Simulation summary

| formula | symmetry | case | functional | remark | result |
|---|---|---|---|---|---|
| In<sub>2</sub>GaAlS<sub>6</sub> | R3 | - | DFT-PBEsol | - | hole mass (harmonic mean over directions) 0.655 m_e |
| Lu | P63/mmc | - | DFT-PBEsol | - | density of states within about 0.2 eV of the Fermi level 1.582 states/eV per atom; mean Fermi velocity 3.344 10⁵ m/s; Drude plasma energy (mean over directions) 4.406 eV; Drude plasma energy (in the basal plane) 3.724 eV; Drude plasma energy (along c) 5.524 eV; resistivity times mean free path, ρλ (mean over directions) 9.358 10⁻¹⁶ Ω m² |
| ScCu3Se3 | R-3 | at 15 GPa | DFT-r2SCAN | - | volume 15.9 Å³ per atom |
| SrAl2SnO6 | P-3m1 | - | MACE-MPA-0 (machine-learned potential) | - | volume 12.4 Å³ per atom |
| rhombohedral Al2GaInO6 | R3, rhombohedral | - | RPBE | - | theoretical smallest direct gap 3.020 eV |
| Be<sub>3</sub>CdS<sub>2</sub>Se<sub>2</sub> | R3m | constrained to the Be<sub>3</sub>ZnS<sub>2</sub>Se<sub>2</sub> lattice | DFT-PBEsol | - | hole mass (harmonic mean over directions) 0.498 m_e |
| In5GaNAs5 | Cm | - | DFT-PBEsol | - | density 5.780 g/cm³; mean distance to the nearest neighbour 2.420 Å; lattice constant a 15.29 Å; lattice constant b 4.135 Å; lattice constant c 9.739 Å; β of the conventional cell 105.5 ° |
| Sc<sub>2</sub>InN<sub>3</sub> | P-3m1 | - | r2SCAN+D3(BJ) | without LO-TO splitting | highest zone-center phonon frequency 641 cm⁻¹ |